With WC, we obtain for ZnAuAlO4 (R3m, no. 160) an electronic DOS in a window of about ±0.2 eV centered on the Fermi energy of 0.307 states/eV per atom.
Calculations on ordered Sb0.5P1.5In (P-6m2, no. 187) (on the lattice of SbIn2As3) with LDA (remark: doubtful) yield an electronic DOS in a window of about ±0.2 eV centered on the Fermi energy of 0.502 states/eV per atom.
Calculations on VC (P-6m2) (-1% biaxial strain in the (0001) plane) with PBE yield an electronic DOS in a window of about ±0.2 eV centered on the Fermi energy of 0.803 states/eV per atom, a mean Fermi speed of 2.703 10⁵ m/s, a spin polarization near E_F of -13.15 % and a maximum atom-resolved spin moment of 0.435 μB.
With PBE, we obtain for Pb3Ge2Sn (P3m1, no. 156) an electronic DOS in a window of about ±0.2 eV centered on the Fermi energy of 0.199 states/eV per atom.
With LDA, we obtain for BiSb6 (C2/m) an electronic DOS in a window of about ±0.2 eV centered on the Fermi energy of 0.504 states/eV per atom.
With PBE, we obtain for NiSi2 (Fm-3m, no. 225) (+3% biaxial strain in the (001) plane) an electronic DOS in a window of about ±0.2 eV centered on the Fermi energy of 0.305 states/eV per atom, a mean Fermi speed of 6.807 10⁵ m/s, an elastic strain energy of 8.402 meV per atom and a mean biaxial stress (tension positive) of 3.504 GPa.
With PBEsol, we obtain for MgCu2O3 (P3m1, no. 156) (at 16 GPa) an electronic DOS in a window of about ±0.2 eV centered on the Fermi energy of 0.763 states/eV per atom.
Calculations on TiReSe4 (P-6m2, no. 187) with LDA yield an electronic DOS in a window of about ±0.2 eV centered on the Fermi energy of 0.760 states/eV per atom and a maximum atom-resolved spin moment of 0.001 μB.
With PW91, we obtain for GeSi4C (Imm2) (+2% uniaxial strain along [001]) an electronic DOS in a window of about ±0.2 eV centered on the Fermi energy of 0.055 states/eV per atom.
Calculations on TaWSi2 (P4/mmm, no. 123) with PBEsol yield an electronic DOS in a window of about ±0.2 eV centered on the Fermi energy of 0.665 states/eV per atom and a mean Fermi speed of 5.692 10⁵ m/s.
Calculations on LiAuB2C2 (P-3m1) with LDA (VWN) yield an electronic DOS in a window of about ±0.2 eV centered on the Fermi energy of 0.269 states/eV per atom.
Calculations on Ag3CuIn4 (Pmm2) (+1.5% biaxial strain in the (001) plane, other dimensions held) with PBE yield an electronic DOS in a window of about ±0.2 eV centered on the Fermi energy of 0.388 states/eV per atom.